First-principles data

Gd$_{2}$Ni$_{12}$As$_{4}$P$_{3}$ (#174) was studied in PBE+U, where its cell volume per atom equals 13 A^3/atom.

SrAl2TiO6 (R32) (at 12 GPa) was studied in PBE0, where its computed minimum direct band gap equals 3.982 eV.

AgCuCd (#74) (+0.75% uniaxial strain along [001]) was studied in DFT-PBEsol, where its DOS near E$_{F}$ (about ±0.2 eV) equals 0.346 states/eV per atom, its strain energy per atom equals 0.152 meV per atom and its uniaxial stress (tension positive) equals 0.370 GPa.

Within PET-MAD-S 1.6 (machine-learned potential), BaFe$_{2}$PAs (#107) (-1.5% biaxial strain in the (110) plane) is found to have a cell volume per atom of 18 A^3/atom.

ordered In$_{0.5}$Ga$_{0.5}$Bi (#123) was studied in DFT-PBE, where its DOS near E$_{F}$ (about ±0.2 eV) equals 0.537 states/eV per atom and its average band velocity magnitude at E$_{F}$ equals 9.634 10⁵ m/s.

Within DFT-PBE, ZrV$_{3}$O$_{8}$ (#12) (-2% uniaxial strain along [010]) is found to have a net magnetic moment μ of 0.2 Bohr magnetons per atom.

ordered Cd$_{0.75}$Zn$_{0.25}$Te (#8) was studied in DFT (LDA), where its crystal density equals 6.004 g/cm^3, its mean distance to the closest neighbouring atom equals 2.693 angstrom, its lattice parameter along the a axis equals 14.83 angstrom, its cell length b equals 4.462 angstrom, its lattice parameter c equals 7.747 angstrom and its angle between the a and c axes of the conventional cell equals 99.92 degrees.

Cu$_{2}$ScAlO$_{4}$ (#10) was studied in DFT-PBEsol (remark: without LO-TO splitting), where its highest-frequency Γ mode without LO–TO splitting equals 719 cm^-1.

Within DFT-PBEsol, CoPt2NiGe4 (Pm) is found to have a cell volume per atom of 15 A^3/atom.

Within DFT (r2SCAN), AlBN2 (P3m1) is found to have a computed minimum direct band gap of 5.547 eV.

rutile HfO$_{2}$ (-0.8% biaxial strain in the (001) plane) was studied in DFT-PBEsol, where its lattice parameter along the a axis equals 4.772 angstrom, its lattice parameter c equals 3.215 angstrom, its crystal density equals 9.546 g/cm^3, its mean distance to the closest neighbouring atom equals 2.062 angstrom, its shortest bond length from O to its first coordination sphere equals 2.062 angstrom and its d$_{max}$ from O to its first coordination shell equals 2.076 angstrom. In the lab, unstrained HfO2 (phase not stated) shows a density of 10.2 g/cm³.

Cs$_{2}$Na$_{2}$Sb$_{2}$O$_{5}$ (#8) was studied in MACE-MPA-0 (machine-learned potential), where its E$_{f}$ equals -1.6 eV/atom.

SrPbPI (#25) was studied in PBE+D3(BJ), where its crystal density equals 4.349 g/cm^3, its mean distance to the closest neighbouring atom equals 2.880 angstrom, its lattice parameter along the a axis equals 4.248 angstrom, its cell length b equals 4.825 angstrom, its lattice parameter c equals 8.431 angstrom and its P-site bond length averaged over the 4 nearest neighbours equals 2.814 angstrom.

Within DFT-PBE, Ca$_{3}$PbF$_{8}$ (#123) (+3.6% shear strain between [110] and [001]) is found to have an effective mass of electrons of 1.39 m0.

Within MACE-MPA-0 (machine-learned potential), CuO (#186) is found to have an E$_{f}$ of -0.6 eV/atom. In experiments on CuO (monoclinic, C2/c), the formation enthalpy is -0.8152 eV/atom.

Within DFT-PBEsol, Mg$_{3}$CuO$_{4}$ (#221) (on the lattice of Mg3CdO4) is found to have a net magnetic moment μ of 0.0 Bohr magnetons per atom.